Relaxed structures from a DFT study of these cases:
- a Si dangling bond (backed by three N) with added SH near the interface of Si3N4 on the polar faces of GaN
- a Si dangling bond (backed by three N) near the interface of Si3N4 on the polar faces of GaN

They can include metastable forms and reference structures, such as a clean host or a free molecule. Learned potentials proposed many of the starting structures, and made any amorphous part.

A periodic cell (Ga75H21N146SSi50), relaxed in r2SCAN:
293
Lattice="11.4786 0 0 -0.4415 11.4701 0 -0.2932 -0.2245 23.9293" pbc="T T T"
H 5.325 8.127 0.018
H 7.271 10.257 0.029
N 10.164 1.238 0.443
N 0.036 6.629 0.534
N 9.175 4.41 0.681
N 1.688 0.431 0.845
N 6.992 1.969 0.796
N 3.836 2.707 0.831
N 0.763 3.571 0.826
N 6.123 4.985 0.765
N 2.177 8.86 0.845
N 10.542 9.637 0.784
N 4.306 11.083 0.776
N 3.083 5.79 0.859
N 8.302 7.366 0.936
N 5.279 8.112 1.042
N 7.429 10.406 1.016
Ga 8.739 2.499 1.249
Ga 10.137 7.841 1.345
Ga 9.24 10.98 1.318
Ga 6.532 0.268 1.436
Ga 0.407 1.682 1.355
Ga 5.686 3.162 1.417
Ga 10.948 4.877 1.41
Ga 1.781 7.034 1.367
Ga 0.842 10.183 1.391
Ga 3.377 0.893 1.456
Ga 2.585 4.085 1.452
Ga 7.846 5.568 1.459
Ga 4.772 6.28 1.494
Ga 3.913 9.359 1.541
Ga 7.025 8.633 1.618
N 0.359 1.746 3.334
N 8.797 2.507 3.267
N 10.967 4.835 3.332
N 1.698 7.089 3.35
N 10.11 7.848 3.311
N 9.224 10.943 3.3
N 6.535 0.197 3.397
N 3.476 0.951 3.406
N 5.653 3.263 3.371
N 2.572 4.011 3.395
N 7.873 5.554 3.38
N 4.813 6.313 3.433
N 0.815 10.124 3.365
N 7.018 8.621 3.512
N 3.903 9.376 3.453
Ga 1.683 0.453 3.989
Ga 10.096 1.242 3.991
Ga 7.014 1.995 3.959
Ga 3.898 2.738 4.029
Ga 0.804 3.513 3.993
Ga 9.212 4.269 3.98
Ga 6.11 5.024 4.04
Ga 3.018 5.805 4.006
Ga -0.05 6.603 4.015
Ga 8.362 7.333 4.034
Ga 2.117 8.864 4.036
Ga 10.531 9.649 3.979
Ga 7.463 10.441 4.024
Ga 5.233 8.095 4.08
Ga 4.347 11.169 4.071
N 7.007 1.99 5.93
N 0.811 3.513 5.949
N 9.216 4.277 5.931
N 10.528 9.649 5.938
N 1.688 0.459 5.961
N 10.095 1.227 5.955
N 3.9 2.747 5.978
N 6.118 5.032 5.974
N 3.019 5.806 5.96
N -0.064 6.584 5.961
N 8.348 7.343 5.97
N 5.227 8.098 6.008
N 2.127 8.876 5.98
N 7.456 10.422 5.971
N 4.344 11.166 6.011
Ga 6.561 0.214 6.61
Ga 3.444 0.97 6.627
Ga 0.381 1.735 6.624
Ga 8.764 2.494 6.586
Ga 5.673 3.243 6.598
Ga 2.575 4.023 6.608
Ga 10.981 4.79 6.59
Ga 7.888 5.552 6.573
Ga 4.785 6.301 6.609
Ga 1.71 7.087 6.604
Ga 10.107 7.88 6.608
Ga 7.008 8.628 6.584
Ga 3.893 9.375 6.62
Ga 0.807 10.155 6.627
Ga 9.219 10.915 6.616
N 8.759 2.498 8.536
N 5.665 3.238 8.546
N 10.993 4.791 8.541
N 7.881 5.566 8.506
N 1.717 7.089 8.541
N 6.998 8.629 8.525
N 6.547 0.197 8.567
N 3.444 0.97 8.579
N 0.389 1.73 8.595
N 2.577 4.019 8.562
N 4.788 6.289 8.552
N 10.111 7.906 8.554
N 3.891 9.359 8.556
N 0.817 10.151 8.595
N 9.216 10.911 8.573
Ga 9.207 4.301 9.13
Ga -0.054 6.601 9.142
Ga 8.335 7.356 9.124
Ga 5.234 8.084 9.145
Ga 10.087 1.229 9.196
Ga 6.993 1.982 9.191
Ga 3.897 2.752 9.223
Ga 0.833 3.515 9.245
Ga 6.128 5.018 9.162
Ga 3.014 5.801 9.205
Ga 2.134 8.861 9.228
Ga 7.445 10.399 9.191
Ga 4.316 11.143 9.179
Ga 1.706 0.445 9.288
Ga 10.547 9.682 9.289
N 8.344 7.378 11.036
N 10.063 1.243 11.134
N 9.199 4.34 11.05
N 6.141 4.986 11.11
N 3.006 5.801 11.147
N -0.059 6.633 11.058
N 5.244 8.047 11.079
N 4.274 11.094 11.112
N 6.993 1.964 11.155
N 3.896 2.758 11.175
N 0.827 3.526 11.24
N 2.146 8.832 11.181
N 7.429 10.394 11.156
N 1.716 0.428 11.268
N 10.555 9.744 11.317
Ga 6.475 0.158 11.709
Ga 8.774 2.564 11.696
Ga 10.96 4.866 11.655
Ga 7.871 5.623 11.714
Ga 4.797 6.252 11.71
Ga 10.092 7.897 11.729
Ga 6.997 8.587 11.704
Ga 5.667 3.219 11.78
Ga 1.675 7.05 11.818
Ga 3.932 9.283 11.757
Ga 3.488 0.964 11.866
Ga 0.349 1.711 11.855
Ga 2.603 4.052 11.928
Ga 9.126 11.001 11.87
Ga 0.93 10.102 12.013
H 3.758 1.119 13.445
H 0.2 1.518 13.39
N 6.099 -0.004 13.536
N 8.947 2.947 13.545
N 10.792 5.194 13.584
N 8.082 5.771 13.628
N 5.011 6.097 13.604
N 9.998 7.816 13.622
N 6.981 8.274 13.591
N 1.401 7.117 13.738
N 4.059 8.675 13.746
N 2.947 4.274 13.8
N 9.026 -0.011 13.924
N 5.577 3.133 13.863
H -0.017 4.529 14.004
N 1.568 9.803 13.953
H 6.548 3.383 14.088
Si 9.149 4.568 14.079
Si 8.402 7.414 14.142
H 4.26 9.611 14.133
Si 5.495 7.603 14.2
Si -0.22 6.831 14.26
H 0.445 2.653 14.448
Si 4.552 4.645 14.361
Si 2.385 8.322 14.483
H 9.321 10.96 14.477
Si 5.594 1.325 14.567
Si 6.957 11.172 14.603
Si 8.834 1.709 14.704
N 0.548 3.391 15.15
Si 0.891 10.586 15.242
N 7.254 1.368 15.268
Si 2.172 3.898 15.268
N 1.518 0.794 15.488
N 9.197 4.318 15.745
N 10.666 10.635 15.668
N 3.365 2.724 15.836
N 8.472 7.855 15.843
N 4.654 0.448 15.889
N 10.094 1.826 15.902
N 5.697 7.637 15.911
N 6.581 10.165 15.902
N -0.396 6.777 16.006
N 4.702 4.82 16.091
Si 10.608 3.449 16.169
N 2.803 8.018 16.169
Si -0.102 0.796 16.269
Si 3.018 1.161 16.264
H 9.038 5.106 16.358
N 1.948 5.242 16.401
Si 7.043 8.588 16.422
Si 9.8 7.577 16.892
Si 4.376 7.898 16.915
N 1.286 10.015 16.881
Si 5.268 10.85 16.9
Si 4.532 3.325 16.976
H 6.421 2.049 17.056
Si 0.492 5.742 17.143
Si 3.44 5.375 17.22
Si -0.365 10.189 17.289
N 4.244 9.567 17.504
N 11.065 4.2 17.608
Si 2.511 9.153 17.586
N 5.693 2.345 17.712
H 6.796 6.04 17.828
N 2.589 1.324 17.913
N 10.301 8.909 17.933
N -0.138 0.311 17.992
N 6.861 0.112 18.149
N 9.379 6.427 18.08
N 4.058 6.673 18.118
N 7.131 8.786 18.125
N 3.482 3.968 18.189
H 2.045 0.58 18.321
N 0.575 6.747 18.568
H 8.737 2.124 18.658
Si 7.909 5.984 18.788
Si 2.665 2.7 18.926
Si 7.397 10.373 18.86
Si 10.055 3.878 19.044
Si 5.923 1.252 19.134
N 9.643 2.197 19.114
N 8.351 4.422 19.335
N 2.092 8.832 19.316
Si 10.373 0.682 19.41
Si 10.549 6.5 19.362
N 8.997 10.674 19.494
Si 10.111 9.287 19.637
Si 6.519 8.157 19.663
N 4.98 -0.086 19.931
Si 4.288 6.276 19.888
Si 1.588 7.248 19.907
N 1.294 3.004 19.959
N 3.809 2.261 20.108
N 5.447 4.82 20.078
N 10.922 4.966 20.069
N 4.894 8.011 20.114
N 2.524 5.823 20.216
N 7.47 6.867 20.237
N 9.885 7.761 20.309
N 6.672 9.771 20.299
N 6.426 2.428 20.368
Si 7.092 4.023 20.405
N 2.135 0.294 20.497
Si 1.122 4.64 20.589
N -0.031 9.869 20.601
Si 1.716 10.037 20.573
Si 4.911 3.31 20.726
Si 3.771 0.702 20.783
Si 4.796 9.733 20.762
Si 1.129 1.578 21.046
N 10.988 0.929 21.134
H -0.388 10.683 21.116
N 0.701 7.353 21.549
Si 8.678 7.372 21.461
H 0.17 8.225 21.517
N 3.142 9.843 21.655
Si 7.261 10.09 21.908
N 8.366 0.279 22.149
N 7.322 4.34 22.169
N 0.775 4.819 22.31
N 8.204 8.741 22.326
N 4.54 3.53 22.398
N 9.535 6.022 22.356
S 4.736 6.476 22.393
N 5.533 10.132 22.384
H 7.56 0.82 22.484
N 4.052 0.886 22.467
Si 9.8 1.255 22.491
N 1.665 2.28 22.535
N 10.101 3.034 22.514
Si -0.168 6.228 22.631
Si 8.95 4.403 22.832
Si 4.048 10.782 22.946
Si 3.415 2.351 23.039
Si 0.373 3.344 23.03
Si 5.75 4.639 22.955
H 3.649 6.013 23.145
H 10.179 9.398 23.692
H 1.954 8.647 23.753
H 7.941 7.321 23.857

A periodic cell (Ga75H21N146SSi50), relaxed in r2SCAN:
293
Lattice="11.4786 0 0 -0.4415 11.4701 0 -0.2932 -0.2245 23.9293" pbc="T T T"
H 7.287 10.216 0.025
H 5.269 8.098 0.097
N 10.162 1.227 0.445
N 0.044 6.63 0.548
N 9.194 4.399 0.691
N 1.685 0.432 0.845
N 6.998 1.938 0.814
N 3.844 2.713 0.847
N 0.777 3.567 0.845
N 6.151 4.908 0.833
N 10.536 9.632 0.792
N 4.299 11.096 0.787
N 3.072 5.776 0.896
N 2.16 8.866 0.861
N 8.316 7.348 0.985
N 7.427 10.373 1.014
N 5.219 8.138 1.123
Ga 8.738 2.493 1.257
Ga 9.231 10.965 1.326
Ga 0.404 1.681 1.364
Ga 10.959 4.873 1.425
Ga 4.776 6.259 1.434
Ga 1.797 7.03 1.381
Ga 10.141 7.837 1.362
Ga 0.83 10.186 1.397
Ga 6.544 0.244 1.453
Ga 3.369 0.909 1.462
Ga 5.698 3.133 1.452
Ga 2.596 4.087 1.483
Ga 7.853 5.546 1.494
Ga 7.002 8.601 1.625
Ga 3.877 9.38 1.578
N 0.357 1.74 3.343
N 8.799 2.499 3.279
N 10.972 4.829 3.347
N 10.114 7.844 3.329
N 9.22 10.937 3.308
N 6.536 0.183 3.412
N 3.473 0.948 3.414
N 5.656 3.239 3.406
N 2.574 3.997 3.425
N 7.883 5.539 3.414
N 4.82 6.299 3.424
N 1.697 7.091 3.37
N 0.809 10.125 3.373
N 7.017 8.609 3.525
N 3.888 9.384 3.488
Ga 1.682 0.449 3.997
Ga 10.095 1.234 3.999
Ga 7.02 1.981 3.974
Ga 3.9 2.73 4.048
Ga 0.806 3.507 4.006
Ga 9.218 4.259 3.996
Ga 6.106 5.016 4.042
Ga 3.029 5.803 3.997
Ga -0.046 6.598 4.027
Ga 8.363 7.325 4.043
Ga 10.528 9.645 3.987
Ga 7.461 10.425 4.032
Ga 5.225 8.079 4.071
Ga 2.107 8.863 4.053
Ga 4.345 11.169 4.087
N 7.013 1.981 5.946
N 9.221 4.268 5.948
N 10.529 9.646 5.949
N 1.689 0.456 5.971
N 10.097 1.22 5.965
N 3.902 2.74 5.997
N 0.811 3.507 5.963
N 6.12 5.025 5.984
N 3.02 5.802 5.964
N -0.064 6.578 5.975
N 8.35 7.338 5.982
N 5.226 8.093 6.011
N 2.122 8.874 5.997
N 7.457 10.416 5.982
N 4.346 11.166 6.027
Ga 6.564 0.207 6.617
Ga 3.444 0.966 6.637
Ga 0.382 1.729 6.631
Ga 8.768 2.488 6.595
Ga 5.677 3.237 6.601
Ga 2.577 4.022 6.609
Ga 10.983 4.785 6.599
Ga 7.889 5.546 6.575
Ga 4.786 6.296 6.606
Ga 1.712 7.081 6.606
Ga 10.108 7.876 6.612
Ga 7.006 8.62 6.583
Ga 3.894 9.37 6.619
Ga 0.806 10.153 6.635
Ga 9.219 10.91 6.621
N 8.763 2.494 8.548
N 7.885 5.562 8.511
N 1.718 7.088 8.546
N 7 8.625 8.528
N 6.55 0.193 8.577
N 3.444 0.966 8.59
N 0.391 1.726 8.606
N 5.67 3.232 8.553
N 2.577 4.016 8.568
N 10.995 4.788 8.552
N 4.79 6.286 8.555
N 10.114 7.905 8.562
N 3.892 9.356 8.56
N 0.818 10.152 8.606
N 9.218 10.909 8.581
Ga 9.208 4.298 9.134
Ga -0.052 6.599 9.143
Ga 8.338 7.352 9.123
Ga 5.236 8.082 9.139
Ga 10.089 1.226 9.203
Ga 6.998 1.978 9.195
Ga 3.9 2.75 9.218
Ga 0.833 3.512 9.246
Ga 6.132 5.015 9.156
Ga 3.014 5.799 9.198
Ga 2.135 8.859 9.226
Ga 7.448 10.394 9.191
Ga 4.318 11.14 9.178
Ga 1.708 0.444 9.295
Ga 10.548 9.68 9.291
N 8.348 7.376 11.038
N 10.067 1.242 11.143
N 9.2 4.338 11.058
N 6.145 4.985 11.107
N 3.005 5.801 11.142
N -0.058 6.633 11.062
N 5.248 8.048 11.076
N 4.277 11.094 11.115
N 6.998 1.959 11.162
N 3.9 2.757 11.174
N 0.826 3.524 11.244
N 2.146 8.834 11.183
N 7.435 10.392 11.159
N 1.725 0.432 11.285
N 10.558 9.744 11.324
Ga 6.481 0.152 11.706
Ga 8.777 2.563 11.702
Ga 10.962 4.867 11.655
Ga 7.873 5.622 11.713
Ga 4.798 6.251 11.691
Ga 10.095 7.898 11.728
Ga 7.001 8.586 11.698
Ga 3.934 9.282 11.745
Ga 5.674 3.22 11.77
Ga 1.678 7.05 11.811
Ga 3.502 0.968 11.859
Ga 0.351 1.711 11.861
Ga 2.601 4.051 11.911
Ga 9.13 10.999 11.87
Ga 0.93 10.104 12.013
H 0.201 1.506 13.396
N 6.094 -0.027 13.533
H 3.839 1.145 13.457
N 8.95 2.949 13.554
N 10.794 5.201 13.587
N 8.081 5.772 13.631
N 5.005 6.097 13.587
N 9.999 7.819 13.625
N 6.985 8.275 13.588
N 1.404 7.127 13.733
N 4.059 8.677 13.735
N 5.575 3.133 13.85
N 2.946 4.258 13.782
N 9.021 -0.008 13.933
H -0.016 4.533 14.003
N 1.567 9.818 13.96
H 6.545 3.376 14.086
Si 9.151 4.571 14.081
Si 8.405 7.414 14.139
H 4.27 9.615 14.113
Si 5.494 7.601 14.176
Si 4.552 4.638 14.329
Si -0.216 6.837 14.258
H 0.427 2.636 14.435
Si 5.556 1.311 14.536
Si 2.383 8.338 14.467
H 9.314 10.962 14.483
Si 6.95 11.177 14.602
Si 8.822 1.711 14.711
N 0.539 3.377 15.134
Si 2.162 3.882 15.24
N 7.232 1.37 15.256
Si 0.889 10.591 15.256
N 1.51 0.798 15.514
N 9.203 4.324 15.748
N 10.665 10.631 15.685
N 3.358 2.724 15.837
N 8.474 7.856 15.846
N 4.639 0.437 15.896
N 10.08 1.824 15.918
N 5.695 7.638 15.889
N 6.579 10.169 15.905
N -0.384 6.791 16.007
N 4.702 4.821 16.056
Si 10.61 3.447 16.166
N 2.804 8.044 16.154
Si -0.116 0.793 16.287
Si 3.011 1.166 16.283
H 9.057 5.116 16.36
N 1.934 5.244 16.355
Si 7.04 8.587 16.401
Si 9.809 7.582 16.891
Si 4.372 7.919 16.873
N 1.291 10.022 16.899
Si 5.264 10.851 16.897
H 6.409 2.057 17.006
Si 4.531 3.339 16.958
Si 3.427 5.383 17.14
Si 0.495 5.744 17.14
Si -0.362 10.188 17.306
N 4.259 9.557 17.539
N 11.082 4.196 17.603
Si 2.511 9.153 17.598
N 5.702 2.366 17.682
H 6.826 6.036 17.814
N 2.602 1.354 17.935
N 10.3 8.907 17.944
N -0.142 0.306 18.009
N 4.048 6.673 18.048
N 6.86 0.119 18.146
N 9.412 6.418 18.071
N 7.088 8.783 18.113
N 3.486 4.01 18.173
H 2.05 0.619 18.35
H 8.781 2.123 18.6
N 0.615 6.735 18.577
Si 7.942 5.969 18.774
Si 2.661 2.743 18.934
Si 7.381 10.369 18.854
Si 10.077 3.871 19.045
Si 5.945 1.297 19.1
N 9.652 2.192 19.122
N 8.366 4.405 19.316
N 2.119 8.833 19.328
Si 10.371 0.675 19.429
Si 10.575 6.502 19.363
N 8.975 10.662 19.501
Si 6.538 8.12 19.634
Si 4.257 6.126 19.713
Si 10.113 9.278 19.655
N 4.971 0.009 19.906
N 1.27 3.017 19.948
Si 1.619 7.248 19.935
N 5.449 4.843 20.091
N 10.927 4.969 20.071
N 3.774 2.347 20.154
N 2.564 5.817 20.24
N 7.531 6.883 20.191
N 4.896 7.829 20.186
N 6.408 2.437 20.344
N 9.919 7.75 20.32
N 6.609 9.746 20.287
Si 7.152 3.985 20.43
N 2.146 0.321 20.502
Si 1.113 4.637 20.612
N -0.013 9.885 20.585
Si 1.732 10.064 20.561
Si 3.764 0.777 20.796
Si 4.92 3.354 20.766
Si 4.819 9.936 20.773
N 10.997 0.927 21.139
Si 1.131 1.6 21.055
H -0.374 10.687 21.117
H 5.168 7.534 21.194
Si 8.691 7.381 21.476
H 0.19 8.222 21.507
N 0.729 7.357 21.556
N 3.188 9.91 21.63
Si 7.301 10.14 21.889
N 8.37 0.33 22.117
N 7.409 4.176 22.165
N 8.306 8.843 22.245
N 0.781 4.831 22.321
N 4.574 3.632 22.427
N 9.545 6.028 22.368
N 5.562 10.23 22.371
N 4.083 0.949 22.47
H 7.566 0.868 22.46
Si 9.818 1.268 22.507
N 1.695 2.31 22.532
N 10.158 3.032 22.528
Si -0.157 6.238 22.655
S 5.799 6.691 22.658
Si 8.989 4.38 22.839
Si 5.859 4.685 23.002
Si 4.068 10.847 22.974
Si 3.451 2.422 23.054
Si 0.403 3.354 23.054
H 10.159 9.391 23.7
H 1.953 8.642 23.771
H 7.885 7.193 23.905

A periodic cell (Ga75H21N146SSi50, charge +3, net moment 1 μB), relaxed in r2SCAN:
293
Lattice="11.4786 0 0 -0.4415 11.4701 0 -0.2932 -0.2245 23.9293" pbc="T T T"
H 7.439 10.214 0.003
N 10.214 1.223 0.471
N 0.076 6.626 0.552
N 9.287 4.376 0.709
N 6.287 4.919 0.7
N 1.737 0.433 0.8
N 7.052 1.966 0.754
N 3.915 2.705 0.818
N 0.857 3.571 0.847
N 3.126 5.761 0.807
N 5.332 8.064 0.847
N 2.223 8.847 0.807
N 10.591 9.633 0.779
N 4.34 11.069 0.759
N 8.363 7.346 0.935
N 7.484 10.392 0.994
Ga 8.793 2.479 1.299
Ga 6.58 0.25 1.406
Ga 0.463 1.667 1.379
Ga 4.909 6.248 1.365
Ga 1.786 7.073 1.396
Ga 10.181 7.851 1.377
Ga 0.891 10.189 1.382
Ga 9.29 10.958 1.357
Ga 3.418 0.871 1.459
Ga 5.75 3.116 1.47
Ga 2.643 3.999 1.503
Ga 11.032 4.864 1.457
Ga 7.966 5.552 1.485
Ga 3.972 9.324 1.487
Ga 7.06 8.612 1.566
N 0.404 1.74 3.334
N 8.836 2.497 3.276
N 4.854 6.292 3.301
N 1.752 7.068 3.323
N 10.156 7.844 3.317
N 0.859 10.119 3.343
N 9.266 10.935 3.309
N 6.575 0.192 3.359
N 3.514 0.946 3.392
N 5.699 3.25 3.378
N 2.627 4.013 3.395
N 11.018 4.826 3.354
N 7.924 5.544 3.382
N 3.952 9.352 3.391
N 7.042 8.604 3.454
Ga 1.723 0.443 4.004
Ga 10.138 1.232 4.011
Ga 7.058 1.974 3.983
Ga 3.944 2.72 4.048
Ga 0.847 3.504 4.019
Ga 9.255 4.259 4.006
Ga 6.15 5.025 4.023
Ga 3.078 5.804 4.011
Ga -0.01 6.597 4.032
Ga 8.395 7.336 4.032
Ga 5.269 8.073 4.043
Ga 2.165 8.865 4.02
Ga 10.577 9.647 3.993
Ga 7.491 10.425 4.011
Ga 4.39 11.152 4.048
N 7.031 1.986 5.929
N 9.24 4.276 5.936
N 6.136 5.038 5.946
N 3.05 5.81 5.941
N 10.556 9.652 5.935
N 7.475 10.418 5.948
N 1.712 0.459 5.957
N 10.12 1.228 5.956
N 3.925 2.746 5.974
N 0.84 3.513 5.953
N -0.036 6.587 5.958
N 8.369 7.347 5.954
N 5.247 8.088 5.964
N 2.151 8.875 5.952
N 4.367 11.16 5.981
Ga 6.58 0.208 6.605
Ga 3.469 0.965 6.624
Ga 0.404 1.733 6.636
Ga 8.787 2.493 6.597
Ga 5.697 3.247 6.596
Ga 2.601 4.026 6.613
Ga 11.005 4.792 6.6
Ga 7.907 5.558 6.568
Ga 4.81 6.304 6.609
Ga 1.735 7.093 6.603
Ga 10.126 7.884 6.608
Ga 7.023 8.627 6.573
Ga 3.916 9.371 6.603
Ga 0.832 10.155 6.629
Ga 9.237 10.915 6.614
N 8.764 2.505 8.537
N 5.672 3.247 8.536
N 10.997 4.801 8.54
N 7.884 5.576 8.494
N 4.79 6.3 8.541
N 1.719 7.101 8.532
N 10.113 7.916 8.546
N 6.997 8.637 8.507
N 3.893 9.366 8.535
N 6.551 0.204 8.554
N 3.45 0.98 8.57
N 0.395 1.738 8.598
N 2.581 4.031 8.557
N 0.823 10.163 8.591
N 9.22 10.921 8.565
Ga 9.207 4.31 9.127
Ga -0.054 6.614 9.14
Ga 8.335 7.367 9.116
Ga 5.235 8.096 9.134
Ga 10.09 1.238 9.199
Ga 6.997 1.989 9.187
Ga 3.902 2.764 9.212
Ga 0.833 3.526 9.245
Ga 6.131 5.029 9.151
Ga 3.012 5.814 9.198
Ga 2.134 8.872 9.224
Ga 7.448 10.405 9.179
Ga 4.319 11.15 9.161
Ga 1.712 0.457 9.286
Ga 10.548 9.692 9.282
N 9.18 4.354 11.047
N 8.326 7.397 11.028
N 10.054 1.261 11.138
N 6.124 5.005 11.093
N 2.981 5.82 11.139
N -0.082 6.654 11.056
N 5.225 8.068 11.066
N 7.419 10.407 11.142
N 4.259 11.111 11.095
N 6.979 1.975 11.152
N 3.882 2.78 11.169
N 0.807 3.546 11.236
N 2.122 8.854 11.181
N 1.713 0.455 11.278
N 10.539 9.762 11.311
Ga 10.938 4.887 11.645
Ga 6.465 0.164 11.689
Ga 8.759 2.58 11.695
Ga 7.851 5.641 11.694
Ga 4.777 6.269 11.679
Ga 10.069 7.92 11.726
Ga 6.977 8.606 11.691
Ga 3.91 9.302 11.735
Ga 3.492 0.988 11.829
Ga 5.66 3.242 11.763
Ga 1.649 7.068 11.811
Ga 0.336 1.734 11.855
Ga 2.576 4.072 11.909
Ga 9.11 11.017 11.856
Ga 0.9 10.13 12.002
H 0.19 1.546 13.396
N 6.051 -0.039 13.509
H 3.873 1.187 13.455
N 8.906 2.97 13.553
N 10.743 5.225 13.578
N 8.029 5.793 13.613
N 4.959 6.12 13.576
N 9.943 7.849 13.628
N 6.931 8.3 13.584
N 1.341 7.157 13.737
N 3.995 8.706 13.731
N 5.529 3.16 13.842
N 2.895 4.286 13.795
N 8.972 0.02 13.927
H -0.062 4.566 13.992
N 1.484 9.863 13.971
H 6.495 3.396 14.096
Si 9.097 4.596 14.066
Si 8.345 7.43 14.125
H 4.214 9.646 14.1
Si 5.434 7.628 14.16
Si 4.511 4.664 14.318
Si -0.28 6.858 14.252
H 0.372 2.693 14.427
Si 5.478 1.31 14.478
Si 2.308 8.384 14.452
H 9.263 10.993 14.481
Si 6.901 11.182 14.585
Si 8.749 1.729 14.7
N 0.484 3.414 15.15
N 7.159 1.376 15.237
Si 2.112 3.913 15.252
Si 0.802 10.634 15.267
N 1.439 0.841 15.541
N 9.145 4.373 15.743
N 10.575 10.697 15.708
N 8.4 7.843 15.847
N 4.57 0.451 15.863
N 9.988 1.871 15.947
N 3.297 2.766 15.87
N 5.615 7.653 15.883
N 6.524 10.165 15.887
N 11.01 6.784 16.022
Si 10.538 3.486 16.145
N 4.676 4.848 16.057
N 2.701 8.096 16.145
Si -0.188 0.857 16.293
Si 2.958 1.196 16.282
H 8.978 5.169 16.342
N 1.904 5.247 16.421
Si 6.97 8.582 16.398
Si 4.282 7.98 16.831
Si 5.201 10.858 16.84
H 6.359 2.018 16.946
Si 4.519 3.356 16.935
Si 9.711 7.573 16.907
N 1.181 10.077 16.928
Si 0.453 5.788 17.136
Si 3.423 5.4 17.161
Si -0.476 10.242 17.318
N 4.175 9.604 17.5
N 5.659 2.33 17.634
N 11.035 4.176 17.615
Si 2.429 9.209 17.57
N 2.571 1.392 17.947
N 10.199 8.935 17.947
N 11.203 0.392 18.045
H 6.655 5.848 17.995
N 3.966 6.748 18.026
N 6.836 0.094 18.109
N 9.259 6.416 18.118
N 7.055 8.752 18.124
N 3.573 4.056 18.238
H 2.014 0.665 18.371
H 8.83 2.107 18.56
N 0.47 6.805 18.562
Si 7.343 10.35 18.844
Si 2.7 2.776 18.94
Si 7.829 5.872 18.882
Si 5.857 1.215 19.018
Si 10.115 3.933 19.05
N 2.04 8.877 19.314
N 9.404 2.2 19.415
N 8.429 4.37 19.397
Si 10.464 6.517 19.36
Si 10.317 0.646 19.527
N 8.928 10.659 19.569
Si 4.008 6.479 19.719
Si 6.45 8.153 19.66
Si 10.063 9.297 19.652
N 4.94 -0.07 19.888
Si 1.428 7.356 19.92
N 1.318 3.074 19.974
N 3.87 2.357 20.119
N 10.931 5.008 20.096
N 6.418 2.429 20.204
N 2.403 5.965 20.221
N 4.806 8.019 20.151
N 7.429 6.866 20.298
N 9.825 7.771 20.329
N 6.619 9.762 20.291
N 5.078 5.219 20.446
N 2.149 0.351 20.493
Si 7.882 3.179 20.472
Si 1.121 4.706 20.606
N -0.054 9.899 20.587
Si 1.7 10.091 20.571
Si 5.021 3.421 20.678
Si 3.791 0.771 20.764
Si 4.747 9.764 20.753
Si 1.156 1.627 21.051
N 11.012 0.936 21.173
H -0.418 10.672 21.155
Si 8.667 7.379 21.515
N 0.626 7.427 21.592
H 0.094 8.297 21.604
N 3.113 9.853 21.654
S 5.628 6.005 21.867
Si 7.235 10.104 21.893
N 7.679 3.765 22.149
N 8.387 0.309 22.178
N 0.835 4.878 22.341
N 8.166 8.751 22.342
N 4.098 0.873 22.442
N 4.754 3.423 22.4
N 9.535 5.999 22.388
N 5.514 10.125 22.363
N 1.779 2.334 22.518
N 10.297 3.008 22.548
Si 9.875 1.225 22.578
H 7.644 0.781 22.716
Si -0.167 6.261 22.669
Si 9.153 4.318 22.886
Si 4.039 10.771 22.939
Si 3.512 2.327 23.032
Si 6.142 4.201 22.978
Si 0.504 3.368 23.06
H 2.76 5.493 23.717
H 1.972 8.628 23.713
H 10.216 9.4 23.689
H 5.09 7.959 23.762
H 8.015 7.269 23.856
